{"compound": "CHOH* on Ru(10-15) bearing 1.2 pre-adsorbed 1,3-cyclohexadiene (chd) molecules per nm²", "system": "1.69 nm² cell, chd: 1,3-cyclohexadiene", "method": "optB88-vdW//rev-vdW-DF2", "remark": "the same calculation in rev-vdW-DF2 missed its lab check on clean surfaces; the clean surface's cell may differ in width", "change in adsorption energy from the clean surface (positive if weaker) [eV]": -0.06}
{"compound": "atomic O adsorbed on Rh(111) precovered with 2.5 Me-amd per nm²", "system": "1.57 nm² cell, Me-amd: N,N'-dimethylacetamidinate", "method": "r2SCAN+rVV10//rev-vdW-DF2", "remark": "the same calculation in rev-vdW-DF2 missed its lab check on clean surfaces; the slab's lower magnetic state isn't used; the clean surface's cell may differ in width", "change in adsorption energy from the clean surface (positive if weaker) [eV]": -0.04}